{"formula": "scandium monoselenide (100) (Fm-3m)/rubidium selenide (110) (Fm-3m) contact", "xc": "r2SCAN+rVV10 with HSE06 band edges", "remark": "this method failed a lab check: a barrier's change between two metals on one substrate", "electron barrier height [eV]": 0.168, "hole barrier height [eV]": 2.46}
{"formula": "gadolinium/InAlAs2(001) interface", "xc": "r2SCAN with HSE06 band edges", "remark": "this method failed a lab check: a barrier's change between two contacts on one III–V crystal; this method failed a lab check: a barrier's change between two nitrides or other such compounds on Si or Ge; 4f levels left out", "electron barrier height [eV]": 0.456, "hole barrier height [eV]": 0.904}
{"formula": "Rh2Ge on AlP(001)", "xc": "r2SCAN with HSE06 band edges", "remark": "this method failed a lab check: a barrier's change between two contacts on one III–V crystal; this method failed a lab check: a barrier's change between two nitrides or other such compounds on Si or Ge", "electron barrier height [eV]": 0.828, "hole barrier height [eV]": 1.43}
{"formula": "aluminum(111) (Fm-3m)/calcium peroxide (001) (I4/mmm) contact", "xc": "r2SCAN+rVV10 with HSE06 band edges", "remark": "this method failed a lab check: a barrier's change between two metals on one substrate", "electron barrier height [eV]": 1.95, "hole barrier height [eV]": 3.16}
{"formula": "Fm-3m TiN(100) on P-31m CdAs2O6(10-10)", "xc": "r2SCAN+rVV10 with HSE06 band edges", "remark": "this method failed a lab check: a barrier's change between two metals on one substrate", "electron barrier height [eV]": 0.628, "hole barrier height [eV]": 3.59}
{"formula": "dimolybdenum nitride (101) (I41/amd)/CdZnTe2(100) (P-4m2) [zincblende (110)] contact", "xc": "r2SCAN+rVV10 with HSE06 band edges", "remark": "this method failed a lab check: a barrier's change between two metals on one substrate", "electron barrier height [eV]": 0.389, "hole barrier height [eV]": 1.14}
{"formula": "nickel monoaluminide (110) (Pm-3m)/germanium dioxide (110) (P42/mnm) contact", "xc": "r2SCAN+rVV10 with HSE06 band edges", "remark": "this method failed a lab check: a barrier's change between two metals on one substrate", "electron barrier height [eV]": 0.607, "hole barrier height [eV]": 3.14}
{"formula": "antimony(0001) (R-3m)/CaGe2O5(10-1) (P-1) contact", "xc": "r2SCAN+rVV10 with HSE06 band edges", "remark": "this method failed a lab check: a barrier's change between two metals on one substrate", "electron barrier height [eV]": 0.865, "hole barrier height [eV]": 3.81}
{"formula": "Zr2Ni(101) (I4/mcm)/arsenic pentoxide (101) (P212121) contact", "xc": "r2SCAN+rVV10 with HSE06 band edges", "remark": "this method failed a lab check: a barrier's change between two metals on one substrate", "electron barrier height [eV]": 0.227, "hole barrier height [eV]": 3.56}
{"formula": "aluminum(111) (Fm-3m)/RbLuO2(10-14) (R-3m) contact", "xc": "r2SCAN+rVV10 with HSE06 band edges", "remark": "this method failed a lab check: a barrier's change between two metals on one substrate", "electron barrier height [eV]": 1.79, "hole barrier height [eV]": 3.38}
{"formula": "lead(111) (Fm-3m)/strontium hydride (001) (Pnma) contact, coincidence cell 4", "xc": "r2SCAN+rVV10 with HSE06 band edges", "remark": "this method failed a lab check: a barrier's change between two metals on one substrate", "electron barrier height [eV]": 1.91, "hole barrier height [eV]": 2.30}
{"formula": "monolayer MoSi2N4 on In(001)", "xc": "r2SCAN+rVV10 with HSE06 band edges", "remark": "this method failed a lab check: a barrier's change between two contacts, against spectra", "electron barrier height [eV]": 0.268, "hole barrier height [eV]": 2.11}
{"formula": "Fm-3m Ca(110) on R-3m CaGa2As2(11-20), fit 3", "xc": "r2SCAN+rVV10 with HSE06 band edges", "remark": "this method failed a lab check: a barrier's change between two metals on one substrate", "electron barrier height [eV]": 0.693, "hole barrier height [eV]": -0.290}
{"formula": "tantalum carbide (100) (Fm-3m)/potassium oxide (111) (Fm-3m) contact", "xc": "r2SCAN+rVV10 with HSE06 band edges", "remark": "this method failed a lab check: a barrier's change between two metals on one substrate", "electron barrier height [eV]": 2.51, "hole barrier height [eV]": 0.706}
{"formula": "V3Si on Cd2SeTe(001)", "xc": "r2SCAN with HSE06 band edges", "remark": "this method failed a lab check: a barrier's change between two contacts on one III–V crystal; this method failed a lab check: a barrier's change between two nitrides or other such compounds on Si or Ge", "electron barrier height [eV]": -0.141, "hole barrier height [eV]": 1.24}
{"formula": "alumina(0001) (corundum structure)/silver(111) interface", "xc": "r2SCAN+rVV10 with HSE06 band edges", "electron barrier height [eV]": 5.30, "experimental value": "Ag on Al2O3: Schottky barrier for electrons 2.71 eV (film, 77 K, 2.5 nm thermally grown AlOx tunnel barrier, Fowler-Nordheim tunnelling onset)"}